Computed values

When CrFe2NiO6 [R3, rhombohedral] is calculated with DFT-r2SCAN, the net magnetic moment is 0.00 μB/atom.
When the (331) surface plane of NbMn2Si [Fm-3m, cubic] is calculated with r2SCAN+rVV10, the work function is 3.98 eV.
We ran r2SCAN+rVV10 on HgNaAs [P-62m, hexagonal] and found that its density is 7.46 g/cm³, its energy above competing phases is 49 meV/atom, its cohesive energy is 1.94 eV/atom and its states at Fermi level is 0.23 per eV per atom.
When Co3MnSe4 [P-3m1] is calculated with r2SCAN+rVV10, the density is 6.36 g/cm³, the energy above competing phases is 226 meV/atom, the cohesive energy is 3.89 eV/atom and the states at Fermi level is 0.37 per eV per atom.
We ran DFT-r2SCAN on Pr2Cd6O10 [C2/m, monoclinic] and found that its volume is 15.3 Å³/atom.
When the (010) surface of Zn3TeSe2 [Imm2] is calculated with r2SCAN+rVV10, the ionization energy is 5.75 eV.
We ran DFT-r2SCAN on Y3O4 [P21/c, monoclinic] and found that its net magnetic moment is 0.00 μB/atom.
We ran DFT-r2SCAN on Mn3GeP4 [Cm] and found that its formation energy is -0.23 eV/atom.
We ran DFT-r2SCAN on Ti3SiC [Pnma, orthorhombic] (treated as non-magnetic) and found that its volume is 13.4 Å³/atom.
We ran r2SCAN+U on Ni5Cu2O8 [I4/m, tetragonal] and found that its net magnetic moment is 0.00 μB/atom.
When Cr4NiLiS8 [F-43m, cubic] is calculated with DFT-r2SCAN, the shear modulus is 38 GPa and the Young's modulus is 98 GPa.
When BiGeTe3 [P-31m, trigonal] is calculated with r2SCAN+rVV10, the strongest infrared line is 76 cm⁻¹, the strength of the strongest infrared line is 724 km/mol per formula unit, the strength per volume of all the infrared lines is 6.46 km/mol per Å³, the share of the strongest infrared line in the strength of all is 66 % and the highest vibration at Γ, without the longitudinal shift is 289 cm⁻¹.
We ran r2SCAN+U on Lu2NiO5 [P21/c] and found that its formation energy is -2.68 eV/atom.
When InLaS2 [I41/amd, tetragonal] is calculated with optB86b-vdW, the density is 4.81 g/cm³ and the energy above competing phases is 146 meV/atom.
We ran DFT-r2SCAN on MoIn2O5 [C2/c, monoclinic] and found that its volume is 12.7 Å³/atom.
We ran DFT-r2SCAN on TlInO2 [I-42d] and found that its volume is 18.9 Å³/atom.
We ran DFT-r2SCAN on Ca2ScS4 [Cmmm] and found that its density is 2.40 g/cm³, its energy above competing phases is 190 meV/atom, its cohesive energy is 4.86 eV/atom and its states at Fermi level is 0.52 per eV per atom.
When Zr3Se5 [P-1, triclinic] is calculated with r2SCAN+rVV10, the formation energy is -1.60 eV/atom.
When RhMo2B2 [Immm, orthorhombic] is calculated with DFT-r2SCAN, the formation energy is -0.43 eV/atom.
We ran DFT-r2SCAN on RhY2Sb [Pnma, orthorhombic] and found that its shear modulus is 31 GPa and its Young's modulus is 80 GPa.
We ran DFT-r2SCAN on the (100) surface of Na3MoN3 [Pc] (remark: may be polar) and found that its surface energy is 0.65 J/m2.
When Sc2SbNSe3 [P-3m1] is calculated with r2SCAN+rVV10, the volume is 21.6 Å³/atom.
When HfO7N2 [P21, monoclinic] is calculated with r2SCAN+rVV10, the calculated band gap is 3.34 eV.
We ran DFT-r2SCAN on Y3B4 [Immm, orthorhombic] (treated as non-magnetic) and found that its formation energy is -0.49 eV/atom.
When Ca3Mn2Si4O14 [C2/c] is calculated with r2SCAN+U, the formation energy is -3.04 eV/atom.
We ran r2SCAN+rVV10 on NbCo2CdP3 [Pm] and found that its density is 6.62 g/cm³, its energy above competing phases is 260 meV/atom and its cohesive energy is 4.47 eV/atom.
When Mg3BaO4 [Cm, monoclinic] is calculated with DFT-r2SCAN, the volume is 14.8 Å³/atom.
When ScAgSe2 [P3m1, trigonal] (treated as non-magnetic) is calculated with r2SCAN+rVV10, the formation energy is -1.25 eV/atom.
When Al5CrTi2 [P4/mmm, tetragonal] is calculated with DFT-PBEsol, the shear modulus is 83 GPa and the Young's modulus is 206 GPa.
When VCuBiO5 [P21/c, monoclinic] is calculated with r2SCAN+rVV10 (remark: the magnetic order is undecided), the largest atomic moment is 0.67 μB, the magnetisation is 0.11 T and the lead of parallel spins over the best other order is -0.6 meV per magnetic atom.
We ran DFT-r2SCAN on Ni8Mn7TiAs8 [F-43m, cubic] and found that its formation energy is -0.47 eV/atom.
We ran DFT-r2SCAN on Sc2CoSrS6 [C2/m, monoclinic] and found that its volume is 21.4 Å³/atom.